Simulation summary

1. AlMe2Cl adsorbed on AlN(10-10), with one OH on each top Al and one H on each top N, coverage 1.08 × 10¹⁴ cm⁻², molecular state: rev-vdW-DF2//r²SCAN+rVV10 (remark: not checked against measurements; counts from the monomer, though the vapour can be largely dimers; the surface is metastable, as it has a lower form) adsorbate binding energy Eb (more negative = stronger binding) -1.57 eV
2. a-InGaZnO (In:Ga:Zn = 2:1:2), O atom (of a hydroxyl; neighbours Zn at 1.93 Å (which has 4 O), Zn at 2.07 Å (4 O), In at 2.43 Å (5 O); H at 0.979 Å; 0.98 Å from the defect) at interstitial H (charge +1; as a hydroxyl; nearest metals Zn at 2.4 Å, Zn at 2.5 Å, In at 2.8 Å, Ga at 3.0 Å and In at 3.1 Å): LAK with a full core hole on r²SCAN geometries (remark: such values missed their lab check; a learned potential made the glass) ΔE_onset (O K-edge XAS, relative to the same atom without the defect) 2.15 eV, O K-edge XAS centroid shift vs. the same atom in the defect-free structure 0.77 eV
3. amorphous Ga-Zn oxide (Ga:Zn = 1:5), O vacancy holding one H (charge 0; with one electron trapped on metals): r²SCAN (remark: not checked against measurements; a learned potential made the glass; such forms are almost never the stable ones; some sites may ionize in a larger cell; some sites aren't minima in HSE06) second-moment width √M2 of the whole EPR spectrum from In, Ga and H hyperfine couplings (mean value for 11 sites) 35.8 mT, smallest overall electron spin resonance rms line width due to In, Ga and H hyperfine structure among 11 sites 1.0 mT, largest overall EPR linewidth (standard deviation) from In, Ga and H hyperfine interactions across 11 sites 86.4 mT, 1σ spread of ΔB_rms for the full ESR pattern from In, Ga and H hyperfine splittings (11 sites) 32.8 mT
4. clean Ru(0001) surface, band of the in-plane vibration of H bonded to three Ru (4 modes per cell) at the reacting site after the step H2 → H* + H* (H2 dissociates at a bond to H), 1.0 nm² supercell: PBEsol (remark: not checked against measurements; the product may have lower forms) per-cell infrared absorption intensity for light polarized normal to the surface 0.0 km/mol
5. gas-phase dissociation InMeCl⁻ → InMe + Cl⁻: ωB97M-V//ωB97X-D3(BJ) (remark: not checked against measurements) 0 K dissociation energy 1.30 eV
6. otherwise adsorbate-free Si(001)-(2×1), reaction H* + H* → H2(g) (recombinative desorption) at facing atoms of two dimer rows (Si-H and Si-H), surface cell area 2.36 nm²: RPBE//r²SCAN+rVV10 (remark: r2SCAN+rVV10 missed its lab check on barriers; a bare dimer is flat rather than buckled in some state; a spin crossing wasn't calculated; a state with two lone dangling bonds may have a lower, spin-polarized form; its electronic state is in doubt) Ea 2.35 eV, reverse barrier height with respect to the products in their adsorbed state 0.44 eV
7. hydroxylated α-Al2O3(0001), with 15.3 bridging OH per nm², reaction O-SiMe3* + Al2Me6 → O-Al2Me5* + SiMe4 (inhibitor's displacement; following O-H* + SiMe3(NMe2) → O-SiMe3* + HNMe2; the grafted Si is bonded to one O of the surface), 1.37 nm² cell: r²SCAN+rVV10 (remark: other bonds change too) ZPE contribution to the overall reaction energy, with reactants and products both at infinite separation 0.01 eV
8. Li2Ta3N5 in C2/m, r2SCAN structure, axes b < c < a: PBEsol + Boltzmann transport with a constant mean free path (remark: the same calculation in r2SCAN missed its lab check; so anisotropic that a polycrystal's value can lie far from the mean) low-field ordinary Hall constant at 295 K, averaged over field directions (positive if hole-like) -3.19 ×10⁻¹⁰ m³/C
9. hydroxylated wurtzite ZnO(0001) (5.6 bridging OH/nm²), C atom (in CH4InO; bonded to 3 H and In) of the adsorbed product of the step O-InMe2* + H2O → O-InMe(OH)* + CH4 (earlier: InMe3 binds at O-H and loses Me as CH4), adsorbed at an areal density of 0.92/nm²: PBEsol ΔSCF on r²SCAN+rVV10 geometries (remark: not checked against measurements; the slab has an unscreened polarization field; the product may have lower forms) C 1s XPS chemical shift vs. gas-phase In(CH3)3 (C bonded to 3 H and In) -1.70 eV
10. aqueous reaction of water with Si(NHSiH3)3-NH2 (a model cluster for silicon nitride) that breaks the Si–N bond with the help of H2PO4⁻, extra explicit waters: 3, etchant: 1 M, mechanism: associative: LC-ωPBE-D3(BJ)/SMD//B3LYP-D4 (remark: this method missed its lab check; ωB97M-V's Si-N barriers are far below those from measured etch rates) ΔG‡ at 25 °C (maximum rise in G from the reactants or any prior on- or off-path minimum) 58.3 kJ/mol, log10 of the reaction rate per bond in 1/s from the Eyring equation at 25 °C with 1 M etchant 2.6
11. adsorbate-free β-Si3N4(0001), surface Si atom (bonded to 3 N, and to N of the adsorbate; 0.3 Å below the adsorbate-free surface's top heavy atom) beside intact adsorbed pyridine, adsorbed at an areal density of 0.67/nm²: PBEsol ΔSCF on r²SCAN+rVV10 geometries (remark: its lab check passed, but had no case like this; the surface is metastable, as it has a lower form) silicon 2p3/2 ionisation energy referred to the adsorbate-free surface's vacuum level after calibration against a single measured line 107.24 eV, XPS chemical shift of Si 2p3/2 from the substrate component 0.51 eV
12. Ni substituting for Si at the (111) twin boundary in MnP-type NiSi, one antisite atom per 1.14 nm²: r²SCAN (remark: not checked against measurements; a lower, rearranged form isn't counted; the cut leaves faces that lie above the crystal's plain ones) ΔW_sep per antisite atom (Rice-Wang, negative for embrittlement), antisite atom in its lowest-energy site on either fracture surface 0.42 eV, ΔW_sep, antisite at its most stable fracture-surface site (either surface), per unit area 0.06 J/m^2, free-surface segregation energy of an antisite atom from a substitutional site in bulk NiSi to its most stable site on either fracture surface (negative if bound) -0.53 eV
13. hydroxylated β-Ga2O3(010) with 5.8 terminal and 5.8 bridging OH/nm², reaction (O)2GaMe* + H2O → (O)2Ga(OH)* + CH4 (co-reactant's ligand exchange; following O-H* + GaMe3 → O-GaMe2* + CH4 and then O-H* + O-GaMe2* → (O)2GaMe* + CH4; the grafted Ga is bonded to two O and two OH of the surface), surface cell area 1.37 nm²: rev-vdW-DF2//r²SCAN+rVV10 (remark: not checked against measurements) reactant adsorption energy (negative if bound) -1.00 eV, ΔE_rxn from the separated reactants to the separated products -0.40 eV, reaction energy for the lowest-energy site found, between separated reactants and separated products -0.74 eV, product-complex energy relative to the separated reactants (products adsorbed, not yet desorbed) -0.60 eV, desorption energy of the gaseous product 0.20 eV
14. Al2O3 on In3GaZn2O8 (both amorphous), O atom (bonded to 1 Ga at 1.84 Å, 1 Zn at 2.01 Å and 2 In at 2.24 to 2.30 Å; 4.9 Å into the amorphous In3GaZn2O8 from the interface) in a stack: HSE06 ΔSCF (remark: atoms' shifts narrowly missed their lab check; one small model of the interface) O 1s core-level shift with respect to the mean binding energy in the a-In3GaZn2O8 interior 0.51 eV
15. one tantalum atom on a free-standing, defect-free hexagonal BN monolayer, saddle-point geometry for through-sheet diffusion: r²SCAN+rVV10 distortion energy of the sheet 12.41 eV
16. clean Mo(110) surface, bis(ethylbenzene)molybdenum adsorbed on a full inhibitor layer of trimethoxy(propyl)silane (bound by Si(nPr)(OMe)3 → SiC5H13O2* + CH2O* + ½ H2; 2.0 per nm²), 1.54 nm² surface unit cell: transition-state theory on rev-vdW-DF2//r²SCAN+rVV10 (remark: not checked against measurements; with estimated vibrations) Arrhenius parameter Ea of molecular desorption at 250 °C 0.63 eV, log10 of the rate coefficient for molecular desorption in s⁻¹ at 150 °C 10.9, log10 of the rate coefficient for molecular desorption in s⁻¹ at 250 °C 12.4
17. dissociative electron attachment to gas-phase SbHBr yielding SbBr⁻ + H: r²SCAN-D4//ωB97X-D3(BJ) (remark: not checked against measurements) thermodynamic threshold energy at 0 K 0.96 eV
18. V2N in #162, ruthenium diffusion via vacancies, substitutional on the V site, paired with a V vacancy, chemical potentials limited by the elemental phases or spontaneous vacancy formation, competing compounds neglected: PBEsol on r²SCAN geometries (remark: the same calculation in r2SCAN missed its lab check; a lower path may be missing; diffusion in real samples may be far faster) Ea for diffusion, equilibrium cv, V-rich 5.38 eV, Ea for diffusion, equilibrium cv, N-rich 3.69 eV
19. gas-phase dissociation Rh(Me-amd)(C2H4)2 → Rh(Me-amd)(C2H4) + C2H4, Me-amd: N,N'-dimethylacetamidinato: B2GP-PLYP-D3(BJ)//ωB97X-D3(BJ) (remark: not checked against measurements) bond dissociation energy D_0 1.78 eV
20. free pair of neutral chlorine and calcium atoms, head-on approach along the lowest potential curve found, at the stated c.m. energy: scalar-relativistic Hartree-Fock (remark: not checked against measurements) distance of closest approach r0 at E = 1 eV 1.840 Å, distance of closest approach r0 at E = 3 eV 1.761 Å, distance of closest approach r0 at E = 10 eV 1.578 Å, distance of closest approach r0 at E = 30 eV 1.308 Å, distance of closest approach r0 at E = 100 eV 0.973 Å, distance of closest approach r0 at E = 300 eV 0.717 Å
21. elementary step SiH2N(CH3)2* + * → SiHN(CH3)2* + H* on tetragonal MoSi2(112) with Si termination: harmonic transition-state theory on optB88-vdW//rev-vdW-DF2 (remark: the same calculation in rev-vdW-DF2 missed its lab check on barriers) log10(k1/s⁻¹), forward step, T = 200 °C 6.0, log10(k1/s⁻¹), forward step, T = 300 °C 7.3, log10(k1/s⁻¹), forward step, T = 400 °C 8.2
22. bare Rh(111), surface Rh atom (bonded to 9 Rh, and to O and C of the adsorbate; level with the adsorbate-free surface's top heavy atom) beside the adsorbed product of the step CoCp(CO)2 → Co(C5H5)(CO)* + CO*, coverage 1.01 per nm²: r²SCAN+rVV10 (remark: the product may have lower forms) length of the shortest rhodium–rhodium bond 2.62 Å, d_max(Rh–Rh) 2.77 Å, length of the Rh-O bond to the adsorbed species 2.19 Å, length of the Rh-C bond to the adsorbed species 2.33 Å
23. α-cristobalite SiO2(101) with 4.9 single silanols per nm², surface O atom (bonded to H and Si, and to Ga of the adsorbate; donating an H bond to O; level with the adsorbate-free surface's top heavy atom) beside intact adsorbed GaF3, coverage 0.61 per nm²: PBEsol ΔSCF on r²SCAN+rVV10 geometries (remark: its lab check passed, but had no case like this) oxygen 1s ionisation energy referred to the adsorbate-free surface's vacuum level after calibration against a single measured line 540.08 eV, XPS chemical shift of O 1s from the substrate component 2.14 eV
24. ordered Hf0.5Zr0.5O2 in #7, nitrogen substitutional on oxygen (NO), ferroelectric orthorhombic phase with alternating (001) planes of Hf and Zr, q = +3, at the O site neighboring 2 Zr at 2.04–2.16 Å and 1 Hf at 2.13 Å: r²SCAN (remark: such values missed their lab check, which had only other elements; the frozen core may make Hf's shifts 10 to 20% too large) initial-state ΔBE(Hf 4f) vs. defect-free crystal (single atom at r = 2.2 Å from defect center) 0.28 eV, initial-state ΔBE(Hf 4f) vs. defect-free crystal (single atom at r = 3.5 Å from defect center) 0.57 eV
25. one Cd atom on free-standing pristine monolayer 1H-MoSe2: rev-vdW-DF2 on r²SCAN+rVV10 geometries (remark: not checked against measurements) through-plane migration barrier across the sheet from the landing site 5.49 eV
26. perovskite SrTiO3 with 4 Ca for Sr in 8 formula units, one quasi-random cell, (001) film clamped to the lattice of SrMoO3, space group Pm, pseudocubic axes a ≤ b: LDA (remark: the same calculation in r2SCAN+rVV10 missed its lab check; the perovskite cell's tilts and polarity may come from its cation order; for one orientation of the dopants; the cell is polar, so this may be a frozen ferroelectric's response; r2SCAN+rVV10 missed a lab check of how strain shifts anatase's soft mode; omits the quantum motion that keeps real SrTiO3 non-polar) soft phonon frequency for polarization along a 171 cm⁻¹, frequency of the b-polarised soft phonon 69 cm⁻¹, wavenumber of the soft transverse optical phonon polarised along c 104 cm⁻¹, soft-mode fraction of the ionic dielectric tensor component ε_ion,aa 0.10, soft-mode dielectric strength normalised to the sum over all polar phonons (E ∥ b) 0.45, soft-mode dielectric strength normalised to the sum over all polar phonons (E ∥ c) 0.18
27. alpha-Bi2Te3, boron at an interstitial site (B_i): HSE06 + a hydrogenic model with r²SCAN's band mass (remark: a lower state may be missing; spin-orbit coupling matters here, and is left out; this method missed its lab check) (+/0) defect level above the top of the valence band 0.83 eV, (+/0) defect level below the bottom of the conduction band 0.00 eV
28. bare W(110), reaction 2 SiC4H11O3* → SiC4H10O3* + C4H10 + SiH2O3* at a full inhibitor layer of butyltrihydroxysilane (bound by Si(nBu)(OH)3 → SiC4H11O3* + ½ H2; 5.4 per nm²), 1.48 nm² cell: transition-state theory on optB88-vdW//r²SCAN+rVV10 (remark: r2SCAN+rVV10 missed its lab check on layers' densities and losses; other bonds change too; the products may lie far above their lowest places) lg(k_rev/s⁻¹), T = 250 °C -11.4
29. wurtzite AlN with Yb on 8.33% of the cation sites, stress-free, one quasi-random Al44Yb4N48 cell, uniform polarization reversal through the layered hexagonal structure: LDA (remark: the same calculation in r2SCAN+rVV10 missed its lab check; real films switch at far lower fields) intrinsic coercive field for forward switching, from the steepest slope of the energy path 24.3 MV/cm, theoretical intrinsic coercivity from the steepest slope of the polarization-reversal path, backward 24.3 MV/cm
30. As2Se3 in #12, copper at an interstitial site (Cu_i): r²SCAN+rVV10 nearest-neighbour Cu–As distance, charge state +1 2.33 Å, nearest-neighbour Cu–As distance, charge state -1 2.37 Å
31. gas-phase dissociation BH3(py) → BH3 + pyridine, py: pyridine: ωB97M-V//ωB97X-D3(BJ) (remark: not checked against measurements) bond dissociation energy D_0 1.34 eV
32. free pair of neutral calcium and vanadium atoms, lowest electronic state identified: scalar-relativistic r²SCAN highest occupied orbital eigenvalue εH at 0.2 Å -3.26 eV, highest occupied orbital eigenvalue εH at 0.25 Å -5.65 eV, highest occupied orbital eigenvalue εH at 0.3 Å -5.26 eV, highest occupied orbital eigenvalue εH at 0.35 Å -3.94 eV, highest occupied orbital eigenvalue εH at 0.4 Å -3.18 eV, highest occupied orbital eigenvalue εH at 0.45 Å -3.09 eV